## amorphous SiO2 with 4.1 × 10¹⁴ F atoms/cm², etch step (*O)3SiF + CF2(g) → (*O)2SiF-CF2-*O (CF2 inserting into the Si-O back bond), r(Si–F) 1.56 Å, r(Si–O) 1.61, 1.62 and 1.64 Å in the initial state, scission of the 1.62 Å bond, 1.45 nm² cell
r2SCAN+rVV10 results
remark: one patch of a glass that a learned potential made; one site of one small amorphous model; the surface is metastable, as it has a lower form
Δμz per cell (TS − initial surface, z pointing out of the surface): 0.39 e Å
change in outward dipole moment per cell from the initial surface to the adsorbed products: -0.15 e Å